Simulation summary

* F_O defect in a-In-Zn-O (In/Zn = 1/3), site: O, original neighbors: Zn 1.95 Å, Zn 1.99 Å, Zn 2.04 Å, In 2.08 Å, Fermi level: CBM, reference states: ½F₂ and ½O₂: HISS (remark: a learned potential made the glass; not checked against measurements; one site in one model; may include the glass's own relaxation; the ion has left its site, so it's more like an interstitial near a neutral vacancy) formation energy at charge -1 0.23 eV
* interstitial C at the (101) twin boundary in C54 TiSi2, most stable interstitial site, one solute atom per 0.80 nm², with a the shortest axis and c the longest: r2SCAN (remark: not checked against measurements) segregation energy relative to an interstitial site in bulk TiSi₂ (negative = favourable) -1.05 eV
* gaseous BMe(OH2), name: aqua(methyl)boron: ωB97X-D3(BJ) B partial atomic charge (Hirshfeld) 0.10 e, charge on the methyl ligand from Hirshfeld population analysis 0.02 e, Hirshfeld charge on the aqua ligand -0.12 e
* regular network Al-O bond near the interface of a-InGa₃Zn₂O₈ with an a-Al₂O₃ overlayer, 1.9 Å into the amorphous Al2O3 from interface 1, total charge 0, reaction: Al-O + H2 → Al-H + H-O: r²SCAN+rVV10 (remark: one path at one site in one model; the bonds that change differ from those named; the end is hardly a minimum; not checked against measurements) reverse barrier 0.02 eV, ΔE_rxn 0.85 eV
* gaseous WCl5(OH), name: pentachloro(hydroxo)tungsten: ωB97X-D3(BJ) zero-point energy E_ZP 0.556 eV, lowest harmonic vibrational wavenumber 82 cm^-1, highest harmonic vibrational frequency 3874 cm^-1
* gaseous Mo(EtCp)2H⁺, triplet, cation of: bis(ethylcyclopentadienyl)hydridomolybdenum: ωB97X-D3(BJ) (remark: a ground state's spin is unsure) Mo partial atomic charge (Hirshfeld) 0.55 e, least positive Hirshfeld charge on one ethylcyclopentadienyl ligand 0.26 e, most positive Hirshfeld charge on one ethylcyclopentadienyl ligand 0.27 e, Hirshfeld net atomic charge of the lone H substituent at the central Mo -0.07 e, Hirshfeld spin on Mo 1.68, lowest Hirshfeld spin population on one ethylcyclopentadienyl ligand 0.14
* hydroxylated α-Al₂O₃(0001) surface with 15.3 bridging OH groups per nm², Al atom (bonded to C, and to 2 O of the surface) of intact adsorbed AlMe, surface coverage 0.73 nm⁻²: HSE06 ΔSCF on r²SCAN+rVV10 geometries (remark: its lab check passed, but had no case like this; at best metastable, as a reacted form is lower; a bond of the surface opens) Al 2p3/2 CLS relative to the substrate component -1.44 eV
* Ru (Fm3̄m), substitutional Y on the Ru site at the (111) intrinsic stacking fault: r²SCAN (VASP) net atomic charge of Y from Bader analysis, site nearest the fault plane 1.4 e, d_min(Y–Ru) at the site closest to the fault plane 2.751 Å, distance of the Y atom from its nominal position when occupying the site nearest the fault plane 0.09 Å, Q_Bader(Y), far from the fault 1.5 e, minimum Y–Ru distance far from the fault plane 2.801 Å, off-center displacement of Y far from the fault 0.00 Å
* β-Si₃N₄(0001) with a mixed termination of 6.0 NH₂ nm⁻² and 6.0 NH nm⁻², etch step (*N)2SnF2 + H2O(g) → (*N)SnF2(OH) + *NH (H2O breaking the Sn-N back bond; once the site has reacted with 1 HF; Sn in place of the reacting Si atom; the site also has a dative bond to *NH2), periodic slab with a lateral area of 1.50 nm²: HSE06-D3(BJ)//r²SCAN+rVV10 (remark: not checked against measurements; other bonds change too) relative energy of the product at the best site found (separated reactants as zero) -0.57 eV
* 4H-SiC (P63mc), vacancy of C next to interstitial H, 4H polytype, charge +3, C1 but nearly Cs symmetry, local vibrational mode: the only one: HSE06 at r²SCAN's lattice (remark: may lie within the host's longitudinal optical band) harmonic frequency 1048 cm^-1
* non-polar orthorhombic (Pbcn) HfO2 with Ce on 6.25% of the cation sites, stress-free, one quasi-random Hf30Ce2O64 cell: HSE06 on r²SCAN+rVV10 geometries (remark: not checked against measurements) ΔE relative to the polar Pca2_1 phase -0.7 meV per formula unit
* amorphous InGaZnO_x (In/Ga/Zn molar ratio 3/1/1), O atom (bonded to 2 In, 1 Ga and 1 Zn at 2.05 to 2.12 Å), quenched structure 3, no defects: HSE06 on r²SCAN geometries (remark: such values missed their lab check; a learned potential made the glass) ¹⁷O C_Q 2.06 MHz
* an isolated pair of neutral Cl and Cr atoms, lowest electronic state found: scalar-relativistic r²SCAN E(next) − E(lowest) for the electron configurations found at R = 0.25 Å 0.39 eV, E(next) − E(lowest) for the electron configurations found at R = 0.3 Å 0.90 eV, E(next) − E(lowest) for the electron configurations found at R = 0.35 Å 0.22 eV, E(next) − E(lowest) for the electron configurations found at R = 0.7 Å 0.22 eV, E(next) − E(lowest) for the electron configurations found at R = 0.8 Å 0.46 eV, E(next) − E(lowest) for the electron configurations found at R = 0.9 Å 0.44 eV
* amorphous InGaZnO_x (In/Ga/Zn molar ratio 3/1/2), O atom (bonded to 2 In and 2 Zn; 2.94 Å from the defect) at an O vacancy holding one H (charge +1; as H on metal; the missing O was bonded to 3 In and 1 Zn; nearest metals Zn at 1.8 Å, In at 2.1 Å, In at 2.5 Å, In at 2.6 Å and Zn at 3.6 Å): LAK on r²SCAN geometries (remark: such values missed their lab check; a learned potential made the glass) ¹⁷O C_Q -2.58 MHz
* C (Fd-3m), O on C's site next to Sn on C's site, charge 0, atom: O with 2 C at 1.40 Å and 1 Sn at 1.88 Å, part of the defect: r²SCAN ΔSCF (remark: such values missed their lab check) O 1s core-level binding energy shift relative to interstitial O in charge state 0 0.93 eV, initial-state contribution to the O 1s core-level shift relative to interstitial O in charge state 0 1.61 eV, final-state contribution to the O 1s core-level shift relative to interstitial O in charge state 0 -0.68 eV
* monoclinic Ga₂O₃, point defect N_O, at the 4i position with 3 Ga nearest neighbours at 1.87 Å on average: HSE06 (remark: not checked against measurements) full width at half maximum of the emission band at 300 K for hole capture at charge -1 0.66 eV
* non-crystalline InGaZnO₄, O atom (bonded to 3 In; 3.36 Å from the defect) at interstitial H (charge -1; as a hydroxyl; nearest metals Ga at 2.3 Å, In at 2.8 Å, In at 2.9 Å, In at 3.2 Å and In at 3.3 Å): HSE06 on r²SCAN geometries (remark: such values missed their lab check; a learned potential made the glass; it may ionize in a larger cell; metals trap two of the electrons, and in HSE06 such forms are almost never as stable as charge +1) ¹⁷O C_Q 4.81 MHz
* Pb2ZrTiO6 (R3m), interstitial N, with the pure elements as reservoirs: HSE06 (remark: a lower state may be missing; the guest may have taken a host atom's site; not checked against measurements) defect formation energy at the valence band maximum (q = -3) 10.83 eV
* single Ir atom adsorbed on a pseudomorphic Cu single layer on Ir(111): RPBE (remark: not checked against measurements; the added element's arrangement is assumed) activation energy for adatom hopping along the easiest direction 0.146 eV, E_a (exchange mechanism, adatom with surface atom) 0.372 eV
* amorphous InGaZnO_x (In/Ga/Zn molar ratio 3/2/1), Ga atom (bonded to 4 O at 1.80 to 1.91 Å), quenched structure 2, no defects: LAK on r²SCAN geometries (remark: such values missed their lab check; a learned potential made the glass) C_Q (e²qQ/h) of ⁷¹Ga -20.8 MHz
* diamond cubic Si (Fd-3m), Co on Si's site, charge -2, spin 3/2, about Td symmetry, nucleus: Si with 1 Co at 2.31 Å and 3 Si at 2.34 to 2.35 Å, 2.31 Å from the atom with the most spin, mean of 4 alike: HSE06 (remark: sensitive to the k-mesh; rough, as it's sensitive to the k-mesh; the isotropic part lacks core polarization) ²⁹Si a_iso -2.38 MHz, anisotropic ²⁹Si hyperfine constant b (A∥ = a + 2b) -1.07 MHz
* CH₃CH₂I/Cu(111) adsorption system: detailed balance with unit sticking on optB88-vdW//rev-vdW-DF2 (remark: the same calculation in rev-vdW-DF2 missed its lab check on binding energies) log10 of the thermal desorption rate constant k_des in s⁻¹ at 200 °C 8.9, log10 of the thermal desorption rate constant k_des in s⁻¹ at 300 °C 10.1, log10 of the thermal desorption rate constant k_des in s⁻¹ at 400 °C 10.9
* one additional Al atom in an H-free amorphous SiOC network with 9% C, defect charge +2, energetically preferred site of each cell, arithmetic mean over cells: r2SCAN (remark: this method missed its lab check; the glass is a bond-switching model) minimum interatomic distance to Al 1.75 Å
* w-Al₀.₈₃Sc₀.₁₇N with mutually compensating cation and nitrogen vacancies (4.17% and 4.17% of the respective sublattices), unstressed, disorder represented by a single Al₃₈Sc₈N₄₆ quasirandom cell: r2SCAN (remark: the same calculation in r2SCAN+rVV10 missed its lab check) square of the thickness-mode electromechanical coupling factor k_t 15.3 %